Simulation summary

At the r²SCAN level, a Se dopant on an O site in monoclinic hafnia (O site, CN = 3 (Hf), d_avg = 2.08 Å, M = 0 μB (q = +4), 1 μB (q = +3), metastable at q = +4) (remark: it has rearranged away from the named sites; one charge is never the lowest (negative U); such barriers missed their lab check, and real ones can be far lower) shows an Eb,n (classical, CC diagram, q = +4 before capture) of 1.36 eV and an activation barrier for capture of an electron at charge +4, Marcus model of 0.61 eV. According to HISS, B on Si's site next to a vacancy of O in alpha-quartz SiO2 [P3221] (net spin 0 μB at charge +1 and 1 μB at charge 0, in a metastable form at charge 0) (remark: one vibration describes it poorly; from an extrapolated curve; such barriers missed their lab check, and real ones can be far lower) has an Eb,n (classical, CC diagram, q = +1 before capture) of 0.12 eV and an activation barrier for capture of an electron at charge +1, Marcus model of 0.02 eV. At the HSE06 level, interstitial Si in β-silicon nitride [#176] (spin-polarized, total moment 1 μB at charge state -3 and 0 μB at charge state -4, not the lowest-energy structure but a metastable one at charge state -3) (remark: an unsure charge correction; such barriers missed their lab check, and real ones can be far lower) shows an Eb,n (classical, CC diagram, q = -3 before capture) of 0.01 eV and an activation barrier for capture of an electron at charge -3, Marcus model of 0.01 eV. According to HISS, an indium–oxygen divacancy in monoclinic IGZO [#10] (cation-ordered, In site with 6 O neighbours (mean 2.19 Å) and O site with 3 In + 1 Zn neighbours (mean 2.12 Å), moment 1 μB in charge state +2 and 2 μB in charge state +1, metastable configuration at charge +1) (remark: one charge is never the lowest (negative U); from an extrapolated curve; such barriers missed their lab check, and real ones can be far lower) has an Eb,n (classical, CC diagram, q = +2 before capture) of 0.11 eV, an activation barrier for capture of an electron at charge +2, Marcus model of 0.13 eV and an activation barrier for capture of a hole at charge +1, Marcus model of 1.66 eV.